When Ag2HgI4 in P-42m is calculated with PBEsol, the wavenumber of the lowest-lying optical phonon at the Brillouin zone centre (negative if imaginary) is 24.94 1/cm.